{"compound": "sinoite (Si2N2O)", "system": "oxygen on the nitrogen site paired with a hydrogen interstitial defect, charge +1, spin 1/2, about C1 symmetry, nucleus: Si with 1 O at 1.62 Å and 3 N at 1.72 to 1.73 Å, 2.85 Å from the atom with the most spin", "method": "r2SCAN on HSE06 geometries", "remark": "this charge is never the stable one", "net unpaired spin inside the atomic Voronoi polyhedron [electrons]": -0.001}
{"compound": "aluminum substituted on the hafnium site at the 180° domain wall on (100) in ferroelectric Pca2_1 Hf0.5Zr0.5O2", "system": "domains sharing one tetragonal pattern with their polar layers in register, cation types alternating plane by plane along c, charge -1, defect site (0, 0, 0) of the paraelectric parent cell, wall coverage of one defect per 51 Å²", "method": "r2SCAN on r2SCAN+rVV10 geometries", "remark": "not checked against measurements; the two domains differ here, though by symmetry they shouldn't; the fixed cell favours places midway through a step; uncorrected for its images' field, which can attract the wall", "energy of attraction between the defect and the domain wall (negative if they repel) [eV]": -0.039}
{"compound": "O vacancy near the amorphous SiO2/amorphous InGaZnO4 interface (model 2)", "system": "at a depth of 6.4 Å in amorphous InGaZnO4 from interface 2, with 2 Ga, 1 In and 1 Zn nearest neighbors", "method": "HISS", "remark": "one site in one model; shallow levels aren't counted; includes a wider rearrangement of the stack; a lower structure may be missing", "only stable charge state within the gap of amorphous InGaZnO4 [e]": 2}
{"compound": "reaction AlH(CH3CH(CH3)O)* → AlH* + CH3CH(CH3)O* on Al-terminated γ-TiAl(110)", "method": "r2SCAN+rVV10//rev-vdW-DF2", "remark": "this method puts whole depositions too far uphill; the slab's lower magnetic state isn't used", "reaction energy relative to isolated adsorbed species, without coadsorbate interactions [eV]": 0.23}